crystal	space group	system	theory	magnetization M [μB/atom]	experimental value
trigonal Nb2FeSr3O9	P-3m1	-	GGA-PBEsol	0.27	-
Heusler Co2MnGe	-	(001) plane strained biaxially by +0.8%	TASK	1.31	unstrained Co2MnGe (Fm-3m): saturation moment per atom = 1.27 μB (low temperature compared to Tc, SQUID magnetometry)
Fe13Ge3	Pm-3m	-	HSE12s	2.33	-
orthorhombic Sn3NiFe2	Cmmm	-	HSE	0.92	-
monoclinic C12H20CoN2O12	C2/m	external pressure of 0.5 GPa	optB88-vdW	0.06	-
tetragonal Ni3PtFe2V2	I4mm	-	GGA-PBEsol	0.75	-
CrWB4	P6/mmm	-	r2SCAN+SOC	0.36	-
tetragonal MnLi2Cl4	I-42m	up-up-down spin configuration	HSE	0.24	-